Relaxed structures from a DFT study of these cases:
- N on Si's site with added H near the interface of SiO2 on Si0.75Ge0.25(001) strained to Si
- N on Si's site near the interface of SiO2 on Si0.75Ge0.25(001) strained to Si

They can include metastable forms and reference structures, such as a clean host or a free molecule. Learned potentials proposed many of the starting structures, and made any amorphous part.

A periodic cell (Ge20H7NO69Si112), relaxed in r2SCAN:
209
Lattice="10.8886 0 0 0 10.8886 0 0.5327 0.1803 30.2467" pbc="T T T"
O 2.832 8.242 0.168
O 8.336 2.755 0.269
Si 1.676 7.146 0.617
Si 3.957 9.364 0.636
Si 1.313 1.354 0.729
Si 4.44 4.159 0.665
Si 7.268 1.609 0.797
Si 7.509 7.45 0.785
Si 9.198 9.186 0.811
Si 9.449 3.83 0.853
Si 2.834 5.463 1.874
Si 5.616 8.255 1.941
Si 2.859 0.101 1.976
Si 8.348 5.583 1.997
Si 0.148 8.26 2.017
Si 5.718 2.826 2.097
Si 8.322 0.042 2.162
Si 0.053 2.665 2.196
Si 4.237 1.455 3.35
Si 1.501 4.125 3.348
Si 4.25 6.831 3.268
Si 7.024 4.221 3.444
Si 9.73 6.861 3.405
Si 1.536 9.623 3.38
Si 6.873 9.593 3.426
Si 9.627 1.399 3.592
Si 2.886 2.812 4.726
Si 8.312 8.226 4.736
Si 2.977 8.251 4.681
Ge 5.542 0.07 4.804
Ge 0.155 5.481 4.811
Ge 5.544 5.503 4.787
Ge 0.16 10.902 4.843
Si 8.345 2.904 4.889
Ge 1.625 6.902 6.095
Ge 1.534 1.467 6.182
Ge 6.953 1.463 6.18
Si 4.187 4.118 6.186
Ge 6.953 6.894 6.197
Si 9.642 9.547 6.165
Si 4.256 9.559 6.229
Si 9.657 4.257 6.347
Si 0.23 8.272 7.432
Si 8.348 0.069 7.529
Si 5.534 2.755 7.546
Si 2.87 10.924 7.543
Si 0.136 2.821 7.581
Si 2.872 5.504 7.57
Si 5.671 8.254 7.664
Si 8.218 5.611 7.768
H 10.347 7.284 8.246
Si 4.198 1.394 8.891
Si 9.666 1.435 8.909
Si 6.891 4.052 8.921
Si 1.417 4.213 8.937
Si 4.241 6.848 8.94
Si 1.52 9.555 8.887
Si 7.224 9.538 9.009
Si 8.719 6.918 9.812
N 8.56 8.704 9.896
Si 8.282 2.742 10.309
Si 2.803 2.753 10.262
Ge 5.476 5.333 10.317
Ge 10.789 5.548 10.35
Si 2.847 8.193 10.276
Ge 5.593 10.873 10.258
Ge 10.99 10.871 10.258
Si 9.425 9.424 11.317
Ge 7.078 6.561 11.627
Ge 1.539 1.31 11.67
Ge 6.857 1.424 11.719
Si 4.13 4.008 11.72
Ge 1.48 6.797 11.676
Si 4.221 9.513 11.658
Si 9.663 3.988 11.76
Si 5.67 8.132 12.87
Si 10.776 8.09 12.861
Si 8.19 10.738 12.873
Si 11.057 2.633 13.057
Si 2.864 5.405 13.065
Si 2.863 10.823 13.107
Si 5.475 2.741 13.178
Si 8.298 5.258 13.176
Si 9.591 1.176 14.182
Si 1.327 9.375 14.216
Si 4.311 6.835 14.287
Si 1.534 4.015 14.411
Si 9.6 6.75 14.448
Si 6.879 9.463 14.366
Si 4.144 1.351 14.557
Si 6.912 4.032 14.565
Si 2.77 8.088 15.576
Si 10.873 10.688 15.568
Si 8.348 2.525 15.655
Ge 11.042 5.371 15.787
Ge 5.743 5.703 15.848
Si 8.252 8.171 15.774
Si 3.01 2.926 15.94
Ge 5.559 10.837 15.862
O 1.037 0.84 16.276
Si 10.03 3.552 16.922
Si 3.903 9.534 17.013
Si 7.271 1.088 17.135
Si 4.179 4.566 17.079
Si 1.786 6.532 17.066
Si 9.39 9.702 17.079
Si 0.778 1.965 17.415
O 2.287 2.577 17.43
Ge 6.92 7.157 17.49
O 2.984 5.563 17.625
H 2.977 10.473 17.705
O 8.331 10.833 17.655
H 9.554 3.901 18.272
O 6.774 1.986 18.407
O 4.989 3.958 18.356
O 1.093 7.215 18.374
O 9.96 8.926 18.407
Si 5.287 8.532 18.575
O 11.177 1.195 18.75
Si 6.304 3.379 19.09
O 7.527 4.454 19.137
Si 10.626 7.638 19.14
O 9.595 6.371 19.162
Si 8.007 6.003 19.364
O 5.846 9.853 19.405
O 4.72 7.508 19.737
Si 10.921 1.218 20.341
O 5.855 3.075 20.597
O 11.043 8.105 20.633
O 9.333 1.166 20.712
O 0.686 2.576 20.893
Si 5.616 10.392 20.924
O 0.701 10.749 20.939
O 4.635 0.778 21.036
O 7.759 6.323 20.954
O 3.268 2.977 21.245
Si 4.549 7.648 21.348
Si 4.721 2.336 21.471
O 7.04 10.854 21.508
Si 10.934 9.411 21.583
O 1.582 4.95 21.653
O 3.028 7.251 21.723
Si 8.587 0.228 21.817
Si 1.786 3.33 21.798
O 4.928 9.176 21.755
O 9.354 9.691 21.843
O 5.519 6.653 22.163
Si 7.022 6.114 22.39
Si 2.324 6.063 22.566
O 7.003 4.556 22.852
O 5.223 2.534 23
O 0.79 9.144 22.983
O 8.713 0.94 23.256
O 1.532 2.799 23.301
O 3.476 5.252 23.363
O 7.692 6.978 23.59
O 1.334 6.686 23.675
Si 6.221 3.512 23.826
H 1.979 3.215 24.045
Si 0.657 8.065 24.175
O 10.006 7.765 24.471
Si 8.112 1.224 24.72
O 7.233 2.582 24.67
O 5.364 4.379 24.893
Si 3.945 5.141 24.895
Si 8.57 7.238 24.927
O 7.206 10.832 25.173
O 1.347 8.633 25.503
O 2.781 4.236 25.579
O 4.085 6.602 25.559
O 9.364 1.478 25.714
O 8.719 5.838 25.745
O 7.947 8.384 25.901
O 5.438 8.882 25.985
H 2.819 10.612 26.076
Si 6.895 9.589 26.174
O 0.782 2.739 26.416
Si 4.548 7.696 26.664
Si 2.131 9.453 26.656
Si 10.17 2.275 26.862
Si 2.061 3.61 26.882
O 9.357 3.643 27.21
Si 8.98 5.225 27.223
O 3.233 8.415 27.282
O 3.139 2.661 27.622
O 5.307 4.205 27.674
O 6.96 10.221 27.674
O 5.408 6.882 27.783
O 1.077 9.981 27.77
O 1.658 4.833 27.851
O 10.205 6.066 27.907
O 5.413 1.499 27.986
O 10.344 1.225 28.092
O 7.623 5.415 28.077
Si 4.601 2.866 28.278
Si 6.039 5.498 28.352
Si 6.183 0.277 28.739
Si 0.59 5.586 28.798
Si 11.051 10.829 28.801
O 1.376 6.794 29.538
O 9.959 9.834 29.478
O 5.113 10.241 29.534
H 7.791 7.395 29.59
O 7.235 0.967 29.748
O 4.479 3.155 29.87
O 10.908 4.517 29.857
O 5.788 5.422 29.96
O 1.047 0.443 30.051
H 2.378 2.544 30.057

A periodic cell (Ge20H7NO69Si112, charge +1, net moment 1 μB), relaxed in r2SCAN:
209
Lattice="10.8886 0 0 0 10.8886 0 0.5327 0.1803 30.2467" pbc="T T T"
O 2.794 8.222 0.167
O 8.31 2.736 0.258
Si 4.388 4.142 0.641
Si 1.636 7.125 0.6
Si 3.915 9.346 0.633
Si 1.258 1.309 0.716
Si 7.232 1.593 0.768
Si 9.426 3.807 0.839
Si 7.423 7.418 0.769
Si 9.118 9.144 0.758
Si 2.794 5.443 1.858
Si 2.803 0.069 1.973
Si 8.303 5.562 1.963
Si 0.068 8.229 1.967
Si 5.549 8.235 1.961
Si 5.669 2.803 2.059
Si 8.274 10.894 2.12
Si 10.912 2.634 2.193
Si 4.192 1.438 3.318
Si 1.477 4.101 3.329
Si 4.162 6.811 3.285
Si 1.429 9.59 3.338
Si 6.979 4.2 3.395
Si 9.68 6.834 3.384
Si 6.833 9.581 3.415
Si 9.583 1.335 3.557
Si 2.857 2.789 4.712
Si 2.793 8.201 4.669
Si 8.278 8.215 4.72
Ge 5.481 0.055 4.778
Si 8.295 2.853 4.811
Ge 0.114 5.44 4.779
Ge 5.517 5.485 4.753
Ge 0.094 10.847 4.853
Ge 1.488 1.433 6.147
Ge 6.891 1.476 6.139
Si 4.095 9.546 6.103
Si 4.165 4.118 6.153
Ge 1.458 6.867 6.191
Ge 6.931 6.876 6.165
Si 9.581 9.501 6.21
Si 9.639 4.155 6.258
Si 8.27 0.071 7.501
Si 5.525 2.796 7.543
Si 5.474 8.225 7.476
Si 2.817 10.908 7.523
Si 10.992 2.751 7.572
Si 2.847 5.476 7.55
Si 8.285 5.551 7.648
Si 10.916 8.19 7.639
Si 6.708 9.747 8.704
Si 4.142 1.434 8.848
Si 9.627 1.368 8.922
Si 1.494 4.096 8.894
Si 6.957 4.08 8.9
Si 4.204 6.856 8.905
Si 1.489 9.527 8.89
Si 9.595 6.892 9.164
H 7.989 8.483 9.941
Ge 5.468 0.086 10.274
Si 8.308 2.742 10.302
Si 2.858 2.762 10.273
Ge 11.02 5.4 10.333
Ge 5.634 5.487 10.26
Si 2.854 8.2 10.282
Ge 10.934 10.778 10.287
N 8.652 7.902 10.512
Si 9.567 9.207 11.566
Ge 1.529 1.312 11.671
Ge 6.92 1.384 11.699
Si 9.699 4.008 11.729
Si 4.276 4.069 11.687
Ge 1.581 6.754 11.704
Ge 7.155 6.824 11.676
Si 4.19 9.553 11.674
Si 5.66 8.249 12.942
Si 8.232 10.684 12.891
Si 10.978 8.033 13.024
Si 11.077 2.658 13.063
Si 2.973 5.392 13.084
Si 8.419 5.389 13.125
Si 2.885 10.877 13.133
Si 5.571 2.756 13.155
Si 9.638 1.167 14.174
Si 4.373 6.844 14.327
Si 1.454 9.398 14.305
Si 1.594 4.021 14.416
Si 6.917 9.505 14.444
Si 7.002 4.104 14.497
Si 9.695 6.765 14.541
Si 4.207 1.403 14.556
Si 8.413 2.568 15.619
Si 2.871 8.109 15.647
Si 10.929 10.7 15.587
Ge 11.129 5.364 15.836
Si 8.301 8.189 15.819
Ge 5.824 5.713 15.857
Ge 5.601 10.899 15.898
Si 3.057 2.947 15.96
O 1.085 0.876 16.267
Si 10.087 3.552 16.939
Si 7.33 1.144 17.132
Si 4.246 4.581 17.092
Si 1.858 6.551 17.111
Si 3.977 9.578 17.064
Si 9.447 9.733 17.106
Si 0.83 1.967 17.442
O 2.339 2.586 17.445
Ge 6.973 7.165 17.528
O 8.397 10.889 17.636
O 3.067 5.588 17.652
H 3.018 10.497 17.736
H 9.563 3.911 18.268
O 6.858 2.027 18.413
O 5.063 3.978 18.359
O 1.143 7.236 18.401
O 10.01 8.951 18.429
Si 5.348 8.557 18.611
O 0.334 1.165 18.753
Si 6.367 3.401 19.117
O 7.589 4.475 19.172
O 9.646 6.397 19.188
Si 10.677 7.664 19.172
Si 8.063 6.022 19.409
O 5.928 9.863 19.437
O 4.749 7.532 19.746
Si 10.956 1.227 20.35
O 5.897 3.076 20.607
O 9.367 1.182 20.719
O 11.091 8.132 20.659
O 0.719 2.605 20.849
Si 5.655 10.41 20.95
O 4.66 0.788 21.026
O 7.8 6.342 20.988
O 0.737 10.773 20.976
O 3.299 2.999 21.209
Si 4.572 7.665 21.362
Si 4.741 2.347 21.466
O 7.066 10.893 21.54
O 1.608 4.974 21.622
Si 10.963 9.435 21.617
O 3.048 7.276 21.726
Si 8.619 0.251 21.833
Si 1.816 3.354 21.765
O 4.963 9.189 21.769
O 9.379 9.709 21.845
O 5.535 6.652 22.157
Si 7.034 6.118 22.412
Si 2.338 6.078 22.555
O 7.012 4.559 22.864
O 5.222 2.544 22.999
O 0.796 9.16 23.025
O 8.747 0.955 23.273
O 1.555 2.807 23.26
O 3.484 5.255 23.349
O 7.681 6.987 23.615
O 1.342 6.689 23.663
Si 6.221 3.515 23.833
H 1.992 3.215 24.015
Si 0.659 8.054 24.193
O 10.008 7.737 24.477
Si 8.101 1.214 24.724
O 7.225 2.573 24.674
O 5.357 4.381 24.897
Si 3.932 5.131 24.887
Si 8.57 7.233 24.947
O 7.189 10.816 25.149
O 1.336 8.598 25.537
O 2.762 4.217 25.551
O 4.049 6.589 25.562
O 9.331 1.445 25.747
O 8.7 5.828 25.759
O 7.958 8.387 25.917
O 5.435 8.85 25.951
H 2.783 10.607 26.075
Si 6.88 9.576 26.156
O 0.751 2.721 26.383
Si 4.538 7.684 26.653
Si 2.122 9.442 26.67
Si 2.028 3.593 26.847
Si 10.152 2.257 26.868
O 9.344 3.625 27.221
Si 8.952 5.203 27.231
O 3.243 8.423 27.292
O 3.096 2.641 27.598
O 5.266 4.184 27.666
O 6.914 10.21 27.657
O 1.617 4.814 27.817
O 5.397 6.865 27.769
O 1.075 9.962 27.798
O 10.163 6.049 27.934
O 5.361 1.479 27.987
O 10.351 1.219 28.106
O 7.591 5.374 28.083
Si 4.55 2.849 28.263
Si 6.006 5.475 28.338
Si 6.143 0.261 28.724
Si 0.566 5.559 28.786
Si 11.011 10.795 28.803
O 9.891 9.793 29.43
O 1.362 6.765 29.516
O 5.09 10.226 29.546
H 7.67 7.367 29.581
O 7.208 0.957 29.719
O 4.403 3.146 29.855
O 10.912 4.487 29.864
O 5.741 5.403 29.948
H 2.315 2.456 29.995
O 0.951 0.37 30.112

A periodic cell (Ge20H7NO69Si112, charge +1, net moment 1 μB), relaxed in r2SCAN:
209
Lattice="10.8886 0 0 0 10.8886 0 0.5327 0.1803 30.2467" pbc="T T T"
O 2.847 8.175 0.167
O 8.356 2.688 0.264
Si 4.444 4.1 0.637
Si 1.69 7.079 0.603
Si 3.966 9.299 0.636
Si 1.313 1.258 0.718
Si 7.277 1.545 0.77
Si 9.476 3.755 0.844
Si 7.499 7.346 0.77
Si 9.185 9.08 0.755
Si 2.853 5.397 1.85
Si 5.624 8.182 1.94
Si 2.855 0.014 1.986
Si 8.358 5.492 1.99
Si 0.142 8.183 1.987
Si 5.715 2.752 2.066
Si 8.32 10.821 2.097
Si 0.078 2.582 2.187
Si 4.248 1.382 3.335
Si 1.539 4.047 3.311
Si 4.256 6.752 3.257
Si 7.04 4.108 3.428
Si 9.733 6.788 3.384
Si 1.527 9.524 3.377
Si 6.882 9.529 3.416
Si 9.65 1.234 3.518
Si 2.907 2.741 4.713
Ge 0.178 5.386 4.749
Si 2.966 8.155 4.679
Si 8.328 8.169 4.72
Si 8.342 2.678 4.802
Ge 5.574 5.429 4.753
Ge 5.54 10.887 4.806
Ge 0.153 10.789 4.856
Ge 1.558 1.365 6.148
Si 9.713 4.004 6.146
Ge 1.605 6.796 6.093
Ge 6.965 1.331 6.238
Si 4.232 4.053 6.153
Ge 6.979 6.828 6.162
Si 9.635 9.447 6.211
Si 4.249 9.478 6.214
Si 2.91 5.425 7.533
Si 8.329 5.363 7.469
Si 0.19 8.126 7.487
Si 2.871 10.85 7.546
Si 0.165 2.701 7.553
Si 5.577 2.734 7.558
Si 5.663 8.177 7.65
Si 8.332 10.801 7.652
Si 9.861 6.582 8.691
Si 4.215 1.357 8.872
Si 9.652 1.384 8.92
Si 1.572 4.029 8.874
Si 6.973 4.082 8.894
Si 4.202 6.839 8.909
Si 1.474 9.503 8.89
Si 7.022 9.48 9.171
H 8.624 7.867 9.927
Si 2.91 2.713 10.274
Si 8.298 2.753 10.299
Ge 11.067 5.35 10.275
Ge 5.622 5.501 10.257
Si 2.845 8.211 10.281
Ge 10.911 10.798 10.285
Ge 5.527 10.924 10.33
N 8.04 8.519 10.509
Si 9.331 9.446 11.568
Ge 1.472 1.366 11.668
Ge 6.853 1.486 11.732
Si 4.223 4.126 11.689
Si 9.64 4.093 11.693
Ge 1.481 6.824 11.668
Ge 6.963 7.02 11.669
Si 4.107 9.613 11.702
Si 10.801 8.115 12.923
Si 11.009 2.744 13.041
Si 8.344 5.536 13.04
Si 5.508 8.323 13.025
Si 8.149 10.866 13.002
Si 2.884 5.469 13.059
Si 2.797 10.943 13.144
Si 5.496 2.842 13.178
Si 9.582 1.31 14.236
Si 1.319 9.456 14.246
Si 1.534 4.082 14.396
Si 4.247 6.904 14.366
Si 6.947 4.224 14.458
Si 9.62 6.841 14.515
Si 6.833 9.581 14.47
Si 4.141 1.459 14.566
Si 2.74 8.191 15.636
Si 10.858 10.778 15.584
Si 8.333 2.7 15.651
Ge 11.06 5.425 15.804
Si 8.233 8.258 15.817
Ge 5.75 5.783 15.85
Ge 5.513 10.957 15.93
Si 2.993 3.013 15.95
O 1.052 0.908 16.279
Si 10.038 3.628 16.958
Si 7.25 1.219 17.131
Si 4.18 4.643 17.086
Si 1.778 6.614 17.09
Si 3.879 9.625 17.078
Si 9.379 9.805 17.102
Si 0.776 2.018 17.435
O 2.276 2.657 17.438
Ge 6.907 7.222 17.515
O 3.001 5.663 17.624
O 8.332 10.971 17.62
H 2.942 10.539 17.786
H 9.588 4.005 18.308
O 6.772 2.077 18.426
O 4.982 4.038 18.363
O 1.065 7.287 18.384
O 9.944 9.023 18.427
Si 5.279 8.589 18.606
O 11.171 1.223 18.75
Si 6.29 3.461 19.115
O 7.52 4.526 19.141
O 9.572 6.461 19.163
Si 10.606 7.723 19.157
Si 7.996 6.07 19.392
O 5.865 9.898 19.423
O 4.728 7.551 19.756
Si 10.913 1.263 20.349
O 5.831 3.148 20.611
O 11.041 8.17 20.644
O 9.326 1.207 20.719
O 0.673 2.638 20.86
Si 5.619 10.438 20.942
O 4.638 0.824 21.022
O 7.757 6.362 20.98
O 0.702 10.806 20.961
O 3.252 3.007 21.249
Si 4.554 7.688 21.372
Si 4.707 2.378 21.478
O 7.039 10.902 21.526
O 1.579 4.997 21.628
Si 10.937 9.468 21.61
O 3.033 7.289 21.732
Si 8.586 0.273 21.834
Si 1.768 3.377 21.785
O 4.929 9.22 21.767
O 9.356 9.738 21.86
O 5.522 6.691 22.185
Si 7.018 6.133 22.417
Si 2.323 6.092 22.56
O 6.996 4.571 22.865
O 5.215 2.553 23.005
O 0.797 9.182 23.001
O 8.71 0.981 23.272
O 1.485 2.843 23.28
O 3.466 5.262 23.351
O 7.7 6.983 23.613
O 1.332 6.709 23.667
Si 6.214 3.523 23.839
H 1.945 3.231 24.032
Si 0.666 8.087 24.181
O 10.015 7.786 24.478
Si 8.085 1.219 24.735
O 7.21 2.581 24.693
O 5.351 4.393 24.897
Si 3.919 5.129 24.887
Si 8.592 7.236 24.942
O 7.184 10.811 25.158
O 2.761 4.193 25.545
O 1.369 8.637 25.509
O 4.032 6.581 25.573
O 8.76 5.829 25.747
O 9.325 1.441 25.75
O 7.96 8.371 25.919
O 5.441 8.832 25.959
H 2.842 10.614 26.09
Si 6.886 9.561 26.157
O 0.769 2.681 26.397
Si 4.54 7.668 26.662
Si 2.154 9.453 26.662
Si 2.044 3.564 26.849
Si 10.161 2.237 26.874
O 9.37 3.617 27.22
Si 8.984 5.197 27.222
O 3.249 8.415 27.298
O 3.122 2.621 27.596
O 5.294 4.158 27.659
O 6.937 10.183 27.662
O 1.636 4.789 27.813
O 5.395 6.84 27.776
O 1.097 9.972 27.778
O 5.385 1.449 27.977
O 7.608 5.374 28.046
O 10.187 6.032 27.95
O 10.346 1.194 28.113
Si 4.58 2.822 28.256
Si 6.029 5.453 28.328
Si 6.167 0.236 28.725
Si 0.594 5.531 28.792
Si 11.033 10.776 28.801
O 9.94 9.743 29.429
O 1.398 6.73 29.525
H 7.754 7.286 29.583
O 5.117 10.202 29.551
O 7.235 0.935 29.714
O 4.451 3.11 29.851
O 10.946 4.451 29.864
O 5.793 5.363 29.942
H 2.39 2.397 30.003
O 0.979 0.346 30.107

A periodic cell (Ge20H7NO69Si112, charge +2), relaxed in r2SCAN:
209
Lattice="10.8886 0 0 0 10.8886 0 0.5327 0.1803 30.2467" pbc="T T T"
O 2.844 8.184 0.17
O 8.354 2.689 0.268
Si 4.438 4.105 0.618
Si 1.683 7.088 0.585
Si 3.963 9.311 0.622
Si 1.302 1.264 0.697
Si 9.176 9.085 0.739
Si 7.271 1.547 0.757
Si 9.473 3.761 0.831
Si 7.488 7.35 0.757
Si 2.85 5.406 1.846
Si 5.615 8.188 1.939
Si 2.849 0.031 1.974
Si 8.349 5.499 1.981
Si 0.134 8.193 1.977
Si 5.704 2.756 2.058
Si 8.316 10.827 2.1
Si 0.076 2.588 2.182
Si 4.248 6.757 3.25
Si 4.245 1.384 3.328
Si 1.541 4.049 3.297
Si 7.033 4.112 3.411
Si 9.728 6.795 3.369
Si 1.524 9.535 3.357
Si 6.877 9.534 3.41
Si 9.648 1.244 3.51
Si 2.901 2.747 4.716
Ge 0.175 5.391 4.74
Ge 5.569 5.437 4.749
Si 2.956 8.168 4.679
Si 8.328 8.17 4.72
Si 8.332 2.693 4.804
Ge 5.537 10.892 4.806
Ge 0.15 10.796 4.853
Ge 1.558 1.364 6.145
Si 9.725 4.003 6.135
Si 4.236 4.055 6.146
Ge 1.61 6.784 6.079
Ge 6.967 1.328 6.236
Ge 6.979 6.829 6.154
Si 9.638 9.447 6.203
Si 4.251 9.479 6.213
Si 2.911 5.433 7.541
Si 8.325 5.365 7.481
Si 0.19 8.125 7.5
Si 0.159 2.702 7.56
Si 5.574 2.736 7.56
Si 5.66 8.171 7.649
Si 2.872 10.854 7.55
Si 8.342 10.807 7.65
Si 9.909 6.532 8.65
Si 4.203 1.371 8.874
Si 9.655 1.381 8.928
Si 1.56 4.044 8.865
Si 6.974 4.074 8.9
Si 4.208 6.838 8.916
Si 1.483 9.502 8.896
Si 7.026 9.482 9.165
H 8.619 7.865 9.928
Si 2.894 2.727 10.288
Si 8.299 2.746 10.309
Ge 11.052 5.37 10.31
Ge 5.625 5.497 10.265
Si 2.853 8.21 10.29
Ge 10.917 10.796 10.293
Ge 5.521 10.934 10.329
N 8.047 8.519 10.498
Si 9.342 9.435 11.568
Ge 1.478 1.359 11.678
Ge 6.857 1.475 11.739
Si 4.23 4.12 11.697
Si 9.64 4.076 11.709
Ge 1.502 6.824 11.685
Ge 6.972 7.003 11.681
Si 4.12 9.608 11.708
Si 10.808 8.104 12.934
Si 5.518 8.311 13.032
Si 8.16 10.852 13.005
Si 11.017 2.733 13.057
Si 2.896 5.46 13.075
Si 8.354 5.526 13.058
Si 5.503 2.833 13.188
Si 2.808 10.936 13.154
Si 9.581 1.305 14.243
Si 1.323 9.452 14.252
Si 1.539 4.077 14.408
Si 4.252 6.9 14.378
Si 6.948 4.22 14.471
Si 9.626 6.836 14.529
Si 6.842 9.573 14.476
Si 4.146 1.455 14.575
Si 2.744 8.188 15.644
Si 10.861 10.774 15.592
Si 8.337 2.695 15.66
Ge 11.065 5.42 15.819
Si 8.239 8.254 15.829
Ge 5.756 5.784 15.864
Ge 5.519 10.952 15.935
Si 3 3.008 15.965
O 1.055 0.916 16.268
Si 10.042 3.622 16.969
Si 7.254 1.215 17.142
Si 4.186 4.641 17.101
Si 1.782 6.612 17.104
Si 3.884 9.624 17.083
Si 9.387 9.802 17.117
Si 0.781 2.01 17.442
O 2.28 2.65 17.446
Ge 6.914 7.22 17.528
O 3.005 5.66 17.631
O 8.337 10.967 17.624
H 2.944 10.544 17.78
H 9.585 4.002 18.316
O 6.774 2.076 18.429
O 4.99 4.038 18.373
O 1.07 7.289 18.391
O 9.949 9.018 18.436
Si 5.282 8.59 18.615
O 11.171 1.2 18.744
Si 6.296 3.458 19.128
O 7.527 4.521 19.145
O 9.579 6.457 19.168
Si 10.611 7.721 19.172
Si 8.005 6.063 19.403
O 5.864 9.902 19.423
O 4.728 7.549 19.755
Si 10.917 1.256 20.347
O 5.838 3.141 20.62
O 9.33 1.204 20.714
O 11.045 8.169 20.656
O 0.68 2.638 20.834
Si 5.621 10.438 20.948
O 4.639 0.822 21.028
O 7.758 6.363 20.983
O 0.708 10.805 20.966
O 3.255 3.007 21.243
Si 4.552 7.686 21.374
Si 4.706 2.376 21.484
O 7.043 10.899 21.525
O 1.58 4.997 21.615
Si 10.942 9.47 21.621
O 3.03 7.291 21.729
Si 8.589 0.275 21.835
Si 1.767 3.377 21.77
O 4.934 9.216 21.767
O 9.361 9.741 21.869
O 5.518 6.683 22.182
Si 7.015 6.131 22.419
Si 2.32 6.091 22.552
O 6.997 4.569 22.865
O 5.209 2.555 23.012
O 0.801 9.184 23.013
O 8.709 0.992 23.268
O 1.474 2.839 23.262
O 3.463 5.261 23.344
O 7.692 6.986 23.614
O 1.328 6.704 23.663
Si 6.213 3.526 23.841
H 1.941 3.219 24.014
Si 0.664 8.079 24.183
O 10.012 7.779 24.476
Si 8.082 1.223 24.73
O 7.205 2.584 24.7
O 5.352 4.403 24.898
Si 3.918 5.133 24.879
Si 8.587 7.236 24.938
O 7.184 10.812 25.15
O 2.764 4.195 25.541
O 1.361 8.618 25.52
O 4.025 6.585 25.569
O 8.749 5.829 25.747
O 9.319 1.439 25.753
O 7.959 8.371 25.919
O 5.439 8.837 25.952
Si 6.885 9.562 26.145
H 2.826 10.613 26.077
O 0.765 2.685 26.388
Si 4.538 7.673 26.652
Si 2.149 9.448 26.656
Si 2.041 3.566 26.836
Si 10.158 2.24 26.866
O 9.37 3.619 27.226
Si 8.978 5.197 27.217
O 3.253 8.422 27.3
O 3.114 2.622 27.593
O 5.287 4.162 27.658
O 6.936 10.184 27.654
O 1.633 4.788 27.808
O 5.396 6.847 27.769
O 1.1 9.967 27.784
O 5.383 1.456 27.976
O 10.179 6.036 27.951
O 10.35 1.202 28.113
O 7.607 5.371 28.054
Si 4.572 2.826 28.245
Si 6.026 5.458 28.316
Si 6.167 0.239 28.709
Si 0.59 5.534 28.777
Si 11.029 10.779 28.789
O 9.928 9.751 29.421
O 1.395 6.734 29.516
O 5.118 10.208 29.545
H 7.737 7.292 29.572
O 7.234 0.932 29.709
O 4.437 3.113 29.846
O 10.95 4.462 29.866
O 5.786 5.371 29.936
H 2.364 2.406 29.976
O 0.965 0.34 30.113
